CdN2Zr (I4_1/amd), +1.5% uniaxial strain parallel to [001] by PET-OMAD-S (machine-learned potential) => E_strained − E_unstrained 1.023 meV/atom, uniaxial stress σ (positive in tension) 1.783 GPa
Sb3Sc4Se (Cmmm) by PET-OMAD-S (machine-learned potential) => formation energy from the elements -1.18 eV per atom
HfMoSi3C5 (P3m1) by PET-MAD-S 1.6 (machine-learned potential) => formation energy from the elements -0.08 eV per atom
CoLaSi2 (Cmcm), with the lattice vectors of LaRhSi2 by vdW-DF2 => density of states within about 0.2 eV of the Fermi energy 0.636 states/eV per atom
Hg4Se2Te5Zn3 (R3m) by hybrid DFT (HSE06) (remark: doubtful: it includes the strain energy of another functional's geometry) => formation energy from the elements -0.42 eV per atom
CsNa2Sb (R-3m) by HSEsol => average volume per atom 37.3 Å³ per atom
CoNiPt2 (P4/mmm) by DFT-PBEsol => average volume per atom 12.9 Å³ per atom
RhSn4 (P3_121), pressure: 1.5 GPa by DFT-PBEsol => average volume per atom 22.4 Å³ per atom